Calculated properties

formula & system & functional & remark & isotropic component of the ¹⁷⁷Hf hyperfine tensor [MHz] & ¹⁷⁷Hf dipolar HFC A_dip (A∥ = A_iso + 2A_dip) [MHz] \\
\hline
baddeleyite-type HfO2 & Sn-W pair (Sn_Hf–W_Hf), charge +1, spin 1/2, about C1 symmetry, nucleus: Hf with 7 O at 2.03 to 2.23 Å, 3.43 Å from the atom with the most spin & r2SCAN on HSE06 geometries & hardly checked against measurements for such a metal; the isotropic part lacks core polarization & 26.6 & 0.88 \\